Calculated properties

transition-state theory on ωB97M-V//r2SCAN+rVV10 predicts that tricarbonyl(trimethylenemethane)ruthenium adsorbed on a full inhibitor layer of HCOOH (bound by HCOOH + NH2* → CHO2* + NH3; 4.3 per nm²) on a-Si3N4 slab terminated by NH2 (4.3 nm⁻²) and NH (4.3 nm⁻²) (10 Pa gas pressure, 1.16 nm² cell) (remark: not checked against measurements; one patch of a glass that a learned potential made; the slab has a lower form; with estimated vibrations) has a common logarithm of the fraction of sites occupied by the intact molecule at equilibrium at 250 °C, disregarding reactions of -8.0. transition-state theory on ωB97M-V//r2SCAN+rVV10 gives PCl3 adsorbed on amorphous Al2O3 with 7.2 OH per 100 Å² of surface (10 Pa gas pressure, 1.11 nm² cell) (remark: not checked against measurements; includes a surface proton's move; one patch of a glass that a learned potential made; the slab has a lower form) a common logarithm of the fraction of sites occupied by the intact molecule at equilibrium at 250 °C, disregarding reactions of -6.4.